DFT results

## orthorhombic PbSbO2I (#63), (100) surface, 8.6 Å slab
r²SCAN results
ionization potential: 6.02 eV

## LaH2Cl, two-dimensional (2D) nanosheet
WC results
ionization potential: 6.02 eV

## orthorhombic MgH2OCl2 (#62), (001) surface, 16.9 Å slab
PBEsol+D3(BJ) results
ionization potential: 5.39 eV

## rhombohedral rubidium hafnium chloride (#148), (0001) surface, 11.6 Å slab
N12-SX results
ionization potential: 7.77 eV

## rhombohedral BiAsSe3 (#160), two-dimensional (2D) nanosheet, 2 ML
vdW-DF-C09 results
ionization potential: 5.45 eV

## monoclinic Pb2HgS2I2 (#12), (010) surface, 8.9 Å slab
GGA-PBEsol results
ionization potential: 5.75 eV

## monoclinic Cd3SSeTe (#9), (010) surface, 11.3 Å slab
GGA-PBEsol results
ionization potential: 5.57 eV

## trigonal In2Ga4As3Sb3 (#157), (10-10) surface, 19.1 Å slab
GGA-PBEsol results
ionization potential: 4.52 eV

## wolframite-type nickel molybdate, (001) surface, 7.3 Å slab
GGA-PBEsol results
remark: not the ground state
ionization potential: 6.10 eV

## IrAsTe (P21/c), (001) surface, 12.4 Å film
r²SCAN results
ionization potential: 4.91 eV

## TiSnS4 (Imma), (110) surface, 10.0 Å film
GGA-PBEsol results
ionization potential: 6.20 eV

## Pb4CdS5 (I4/m), (001) surface, 8.8 Å film
r²SCAN results
ionization potential: 4.80 eV